## bare h-La2O3(0001), surface O atom (bonded to 3 La, and to N of the adsorbate; 0.6 Å above the adsorbate-free surface's top heavy atom) beside reacted NF3 (split into NO (with O from the slab, on La and O) and 3 × F (on La)), surface concentration Γ = 0.83 nm⁻²
r2SCAN ΔSCF on r2SCAN+rVV10 geometries results
remark: its lab check passed, but had no case like this; the substrate's O line converged slowly; other products may be lower
O 1s core-level shift excluding final-state screening, relative to the same line of the substrate: 2.75 eV

## β-Si3N4(0001) with 6.0 NH2 and 6.0 NH per nm², O atom (in C3NiO3; bonded to C; one of 3 alike) of the adsorbed product of the step Ni(CO)4 → Ni(CO)3* + CO, coverage 0.67 per nm²
r2SCAN ΔSCF on r2SCAN+rVV10 geometries results
remark: not checked against measurements; the product may have lower forms
initial-state component of the O 1s binding energy shift with respect to O bound to C in gaseous Ni(CO)4: -1.64 eV

## hydroxylated monoclinic HfO2(-111) surface (2.3 terminal OH/nm², 2.3 bridging OH/nm²), O atom (in C5CrO5; bonded to C; O-C 1.14 Å; one of 2 alike) of the adsorbed product of the step Cr(CO)6 → Cr(CO)5* + CO, surface concentration Γ = 0.76 nm⁻²
r2SCAN ΔSCF on r2SCAN+rVV10 geometries results
remark: not checked against measurements; the product may have lower forms
initial-state component of the O 1s binding energy shift with respect to O bound to C in gaseous Cr(CO)6: -0.06 eV

## α-cristobalite SiO2(101) with 4.9 single silanols per nm², O atom (in H3O2Si; bonded to H and O; accepting an H bond from O, donating an H bond to O) of the adsorbed product of the step O-SiH3* + H2O2 → O-SiH2(OOH)* + H2 (earlier: SiH3(NiPr2) binds at O-H and loses NiPr2 as HNiPr2), coverage 0.61 per nm²
r2SCAN ΔSCF on r2SCAN+rVV10 geometries results
remark: its lab check passed, but had no case like this; the product may have lower forms
O 1s core-level shift excluding final-state screening, relative to the same line of the substrate: 1.47 eV

## hydroxylated β-Ga2O3(010), with 5.8 terminal OH and 5.8 bridging OH per nm², O atom (in C4H10GaO3; bonded to 2 O; accepting an H bond from O) of the adsorbed product of the step O-GaEt2* + O3 → O-GaEt(CH2CH2-OOOH)* (earlier: GaEt3 binds at O-H and loses Et as C2H6), coverage 0.73 per nm²
r2SCAN ΔSCF on r2SCAN+rVV10 geometries results
remark: its lab check passed, but had no case like this; the product may have lower forms
O 1s core-level shift excluding final-state screening, relative to the same line of the substrate: 3.68 eV

## clean Al(111) surface, O atom (bonded to C and Si; O-C 1.47 Å, O-Si 1.66 Å) of intact adsorbed Si(OEt)4, surface concentration Γ = 0.91 nm⁻²
r2SCAN ΔSCF on r2SCAN+rVV10 geometries results
remark: not checked against measurements
initial-state part of the O 1s shift (relative to O bonded to C and Si in gaseous Si(OEt)4, after adding the adsorbate-free surface's work function): 2.41 eV

## antiferrodistortive SrTiO3, silver substituting for titanium (Ag_Ti), charge +1, atom: O with 1 Ag at 1.98 Å, 1 Ti at 2.01 Å and 4 Sr at 2.61 to 2.94 Å, 2.0 Å from the defect
r2SCAN ΔSCF results
remark: such values missed their lab check; metastable, as the same atoms form a lower defect
O 1s BE shift due to initial-state effects, relative to the same lattice site in the pristine bulk: 0.68 eV

## SiO2 on Si0.5Ge0.5(001) biaxially strained to the Si lattice constant, O atom (bonded to 2 Si at 1.65 Å with an angle of 127°; 2.5 Å from the defect's centre; 1.4 Å into the Si0.5Ge0.5 from the interface) at interstitial H (charge 0; spin moment 1 μB; 0.6 Å into the amorphous SiO2 from the interface) in a stack
PBEsol ΔSCF on HSE06 geometries results
remark: atoms' shifts narrowly missed their lab check; one small model of the interface; the alloy is an ordered stand-in; includes a wider rearrangement of the stack
ΔEB^initial(O 1s) vs. the same atom without the defect: 0.38 eV
core-hole screening contribution to the O 1s shift with respect to the same atom in the absence of the defect: -0.11 eV